Computed values

Compound & System & Functional & Remark & Result \\
\hline
Ruddlesden-Popper Sr5Ti4O13 with 2 Ca for Sr in 2 formula units & lowest arrangement found, stress-free, space group Cc & DD-PBE0 on r2SCAN+rVV10 geometries & not checked against measurements & computed energy gap 3.38 eV \\
(Mg, Nb) co-doped monoclinic ZrO2 (P21/c) with 3.12% Mg and 6.25% Nb on the cation sites & stress-free, one quasi-random Zr29Nb2MgO64 cell & HSE06 on r2SCAN+rVV10 geometries & not checked against measurements & computed energy gap (counting any defect levels) 4.57 eV \\
GaN, layered hexagonal, buckling suppressed by constraint, cation-site dopants Mg (8.33%) and Ti (8.33%) & clamped to the wurtzite phase's (0001) plane at +2% biaxial strain, one quasi-random Ga40Mg4Ti4N48 cell & HSE06 on r2SCAN+rVV10 geometries & this method missed its lab check & computed energy gap (counting any defect levels) 2.75 eV \\
Sr/Ta co-doped orthorhombic Pbcn Hf0.5Zr0.5O2 with 6.25% Sr and 12.5% Ta on the cation sites & stress-free, one quasi-random Hf13Zr13Ta4Sr2O64 cell & DFT-PBEsol & not checked against measurements & computed energy gap (counting any defect levels) 3.75 eV \\
polar orthorhombic (Pca21) ZrO2 & (011) film at 0% biaxial strain, uniform polarization reversal with the polar and spacer layers swapping roles & HSE06 on r2SCAN+rVV10 geometries & - & computed energy gap (at the transition state) 5.85 eV \\
rock-salt phase of ZnO containing 4.17 at.% Na (cation basis) with a compensating O-site vacancy fraction of 2.08% & stress-free, one quasi-random Zn46Na2O47 cell & DFT-r2SCAN & the same calculation in HSE06 missed its lab check & computed energy gap (counting any defect levels) 1.30 eV \\
wurtzite Zn0.67Mg0.33O with germanium substituted on 4.17% of cation sites and a compensating cation-vacancy concentration of 4.17% of cation sites & stress-free, one quasi-random Zn28Mg16Ge2O48 cell & HSE06 on r2SCAN+rVV10 geometries & this method missed its lab check & computed energy gap (counting any defect levels) 2.86 eV \\
a bilayer of GaSe-type Ga2SSe (S-Ga-Ga-Se from the bottom) on SnS2 in AbC AbbA stacking & sites lettered from the bottom, anions in capitals, strained to a common lattice & r2SCAN+rVV10 & not checked against measurements & computed energy gap 1.14 eV \\
barium-doped ZrO2 in the polar Pca2_1 phase, Ba on 6.25% of cation sites with compensating V_O on 3.12% of O sites & clamped to the polar phase's (111) plane at 0% biaxial strain, in its own lowest orientation, one quasi-random Zr30Ba2O62 cell & HSE06 on r2SCAN+rVV10 geometries & not checked against measurements & computed energy gap (counting any defect levels) 5.21 eV \\
polar orthorhombic (Pca21) HfO2 with Al on 12.5% of the cation sites and compensating vacancies on 3.12% of the O sites & (001) film at -2% biaxial strain, one quasi-random Hf28Al4O62 cell, uniform polarization reversal with oxygen crossing the cation planes, through Pbcm & HSE06 on r2SCAN+rVV10 geometries & a more distorted form of the stress-free polar phase is lower & computed energy gap (at the transition state) 4.76 eV \\
Ba-doped Sr5Ti4O13 (Ruddlesden-Popper phase, 1 Sr replaced per 2 formula units) & stress-free, space group Amm2 & HSE06 on r2SCAN+rVV10 geometries & not checked against measurements; its symmetry isn't settled & computed energy gap 3.28 eV \\
Hf0.5Zr0.5O2 + 12.5 at.% Sc + 6.25 at.% W (cation basis), orthorhombic Pbca, antipolar & stress-free, one quasi-random Hf13Zr13Sc4W2O64 cell & r2SCAN+rVV10 & not checked against measurements & computed energy gap (counting any defect levels) 2.71 eV \\